DFT results

formula	system	theory	remark	change in ionization potential relative to the bare film (from the bulk VBM, averaged over both surfaces) [eV]
a free-standing (112) film of 8 cation layers cut from tetragonal (P42/nmc) HfO2	indexed on a 3.6 × 3.6 × 5.2 Å cell, with 1 HF taken up on each face per 36 Å² cell	HSE06 on r2SCAN+rVV10 geometries	not checked against measurements; the bare film is only metastable; it may have no barrier to the lower form; sensitive to the arrangement of H; only metastable	2.63
free-standing (011) slab of polar orthorhombic (Pca21) ZrO2 with 8 cation layers	polar axis c, 1×2 cell, with 3 × (OH⁻ added on the positive face and H⁺ added on the negative face) per 76 Å² cell	r2SCAN+rVV10	not checked against measurements; the bare film is only metastable; it may have no barrier to the lower form; sensitive to the arrangement of H; only metastable	0.42
a free-standing (101) film of 8 cation layers cut from polar orthorhombic (Pca21) Hf0.5Zr0.5O2	polar axis c, Hf and Zr in alternate planes, with 1 × (O replaced by 2 Cl) on each face per 37 Å² cell	r2SCAN+rVV10	not checked against measurements; the bare film is only metastable; it may have no barrier to the lower form; only metastable	1.97